DFT results

Cs2AuH (space group Cmcm)
functional: r²SCAN+rVV10
average volume per atom: 36.0 Å³ per atom

Sc₁₂Cu₅Bi (space group Immm, #71)
functional: r²SCAN
average volume per atom: 20.8 Å³ per atom